| Compound | Symmetry | Case | Functional | Remark | Result |
|---|---|---|---|---|---|
| antiperovskite ZnNi3C | - | - | DFT (LDA) | - | near-Fermi-level density of states (DOS, window half-width ≈ 0.4 eV) 0.710 states/eV per atom |
| Zr2WMoS8 | Pmm2 | neutral S vacancy (next to 2 Mo and 1 Zr), 24-atom cell | rVV10 | - | near-Fermi-level density of states (DOS, window half-width ≈ 0.4 eV) 0.547 states/eV per atom |
| YHfSb (yttrium hafnium antimonide) | No. 129 | Vac_Hf^0, 24-atom cell | MS-B86bl | - | near-Fermi-level density of states (DOS, window half-width ≈ 0.4 eV) 0.769 states/eV per atom |
| MgSc3N (magnesium scandium nitride) | No. 1 | - | HSEsol | - | near-Fermi-level density of states (DOS, window half-width ≈ 0.4 eV) 0.597 states/eV per atom |
| Mn5O8 | R-3m | Cl substituting for O (3-fold site), 1 in 16 | DFT (r2SCAN) | doubtful: the cells may differ in a second way, such as a distortion that only some of them made, so their differences needn't come from the stated change | near-Fermi-level density of states (DOS, window half-width ≈ 0.4 eV) 0.298 states/eV per atom; spin polarisation in the vicinity of the Fermi level 66.49 %; M_tot per cell 38.99 μ_B |
| Y8Ge5Te | No. 82 | Bi_Ge (site 1 of 2), 1 in 10 | HSE12s | - | near-Fermi-level density of states (DOS, window half-width ≈ 0.4 eV) 0.675 states/eV per atom |
| Ir2LaGeP | No. 129 | Vac_Ir^0 (5-fold site), 30-atom cell | DFT (r2SCAN) | - | near-Fermi-level density of states (DOS, window half-width ≈ 0.4 eV) 0.491 states/eV per atom |
| orthorhombic PtSi | - | Mg_Si, 1 in 16 | hybrid DFT (HSE06) | - | near-Fermi-level density of states (DOS, window half-width ≈ 0.4 eV) 0.183 states/eV per atom |
| Mo-Al compound MoAl12 | No. 204 | Al_i^0, 52-atom cell | AM05 | doubtful | near-Fermi-level density of states (DOS, window half-width ≈ 0.4 eV) 0.324 states/eV per atom |
| ScNiSn | P-62m | neutral Sn vacancy, 27-atom cell | DFT (PBEsol) | - | near-Fermi-level density of states (DOS, window half-width ≈ 0.4 eV) 0.500 states/eV per atom |
| W2NbS5Te | No. 8 | As_S (site 2 of 5), 6.67% As | DFT (LDA) | - | near-Fermi-level density of states (DOS, window half-width ≈ 0.4 eV) 0.468 states/eV per atom |
| HfNb2AlC2 | P63/mmc | - | HSE12s | - | near-Fermi-level density of states (DOS, window half-width ≈ 0.4 eV) 0.259 states/eV per atom |
| Pd-Cu-Sn compound Pd2CuSn | No. 123 | Cu_Sn^0, 32-atom cell | hybrid DFT (HSE06) | - | near-Fermi-level density of states (DOS, window half-width ≈ 0.4 eV) 0.322 states/eV per atom |
| WCo4Rh4 | Cm | - | DFT (r2SCAN) | - | near-Fermi-level density of states (DOS, window half-width ≈ 0.4 eV) 0.914 states/eV per atom; spin polarisation in the vicinity of the Fermi level -48.05 %; maximum atom-resolved spin moment 2.042 μ_B |
| A15 V3Pd | Pm-3n | Si substituting for Pd, 12.5% Si | DFT (PBEsol) | - | near-Fermi-level density of states (DOS, window half-width ≈ 0.4 eV) 1.178 states/eV per atom |
| CaIrAl4Si2 (calcium iridium aluminum silicide) | No. 123 | - | r2SCAN+SOC | - | near-Fermi-level density of states (DOS, window half-width ≈ 0.4 eV) 0.201 states/eV per atom |
| TiMoSi (titanium molybdenum silicide) | No. 62 | Mo_Ti^0, 24-atom cell | hybrid DFT (HSE06) | - | near-Fermi-level density of states (DOS, window half-width ≈ 0.4 eV) 0.429 states/eV per atom |
| ordered In0.5Al0.5S | No. 12 | I_S (2-fold site), 1 in 16 | r2SCAN+SOC | - | near-Fermi-level density of states (DOS, window half-width ≈ 0.4 eV) 0.053 states/eV per atom |
| TiMo2GaC2 | P63/mmc | Li substituting for Ga, 1 in 8 | hybrid DFT (HSE06) | - | near-Fermi-level density of states (DOS, window half-width ≈ 0.4 eV) 0.310 states/eV per atom |
| Ti2NiB2 (titanium nickel boride) | No. 127 | Cu_Ni, 1 in 8 | DFT (PBEsol) | - | near-Fermi-level density of states (DOS, window half-width ≈ 0.4 eV) 0.623 states/eV per atom |
| A15 SnTa3 | - | Mg_Sn, 1 in 8 | DFT (PBEsol) | - | near-Fermi-level density of states (DOS, window half-width ≈ 0.4 eV) 1.058 states/eV per atom |
| Ca2ZrPt3Ge4 (calcium zirconium platinum germanide) | No. 115 | - | r2SCAN+SOC | - | near-Fermi-level density of states (DOS, window half-width ≈ 0.4 eV) 0.411 states/eV per atom |
| Pd5HgP (palladium mercury phosphide) | No. 123 | - | MS2 | - | near-Fermi-level density of states (DOS, window half-width ≈ 0.4 eV) 0.445 states/eV per atom |
| CsCl-type AlIr | - | substitutional vanadium impurity at the Ir site, 1 in 16 | r2SCAN+rVV10 | - | near-Fermi-level density of states (DOS, window half-width ≈ 0.4 eV) 0.193 states/eV per atom; spin polarisation in the vicinity of the Fermi level -5.09 %; M_tot per cell 2.998 μ_B; maximum atom-resolved spin moment 2.302 μ_B |
| Ta4AlC3 | P63/mmc | Ti substituting for Ta (6-fold site), 12.5% Ti | r2SCAN-L | - | near-Fermi-level density of states (DOS, window half-width ≈ 0.4 eV) 0.259 states/eV per atom |
| Ca3CoRhO6 (calcium cobalt rhodium oxide) | No. 167 | - | DFT (PBEsol) | doubtful: the run may have ended in a false, metastable or unconverged electronic or spin state | near-Fermi-level density of states (DOS, window half-width ≈ 0.4 eV) 0.448 states/eV per atom; spin polarisation in the vicinity of the Fermi level -57.50 % |
| HfWSi | Pnma | Sc substituting for Hf, 1 in 8 | v2-sregTM | - | near-Fermi-level density of states (DOS, window half-width ≈ 0.4 eV) 0.361 states/eV per atom |
| La-Sn-Bi compound La3Sn4Bi | No. 140 | Mg_Sn, 1 in 16 | optPBE-vdW | - | near-Fermi-level density of states (DOS, window half-width ≈ 0.4 eV) 0.596 states/eV per atom |
| Y2ScAu2 | P4/mbm | - | TASK | - | near-Fermi-level density of states (DOS, window half-width ≈ 0.4 eV) 1.051 states/eV per atom |
| Hf2Si (hafnium silicide) | No. 140 | Mg_Si, 1 in 8 | hybrid DFT (HSE06) | - | near-Fermi-level density of states (DOS, window half-width ≈ 0.4 eV) 0.396 states/eV per atom |
| Sr4BiP2 (strontium bismuth phosphide) | No. 122 | Eu_Sr, 1 in 16 | HISS | - | near-Fermi-level density of states (DOS, window half-width ≈ 0.4 eV) 0.442 states/eV per atom; spin polarisation in the vicinity of the Fermi level 38.27 %; M_tot per cell 3.625 μ_B; maximum atom-resolved spin moment 6.535 μ_B |
| Ca-Y-Pd compound CaYPd6 | No. 187 | - | DFT (LDA) | - | near-Fermi-level density of states (DOS, window half-width ≈ 0.4 eV) 0.801 states/eV per atom |